At the r²SCAN+D4 level, alpha-Sn (Fd-3m) (remark: the same as without the splitting, since it has no polar mode) shows an ω_max(Γ) with LO-TO splitting of 191 cm-1. In experiments on Sn (Fd-3m), the zone-centre LO phonon is 197 cm⁻¹ (α-Sn, diamond structure, degenerate with TO). According to BLYP, Ru2Si2U (I4/mmm) has a ΔEf of -0.61 eV atom⁻¹.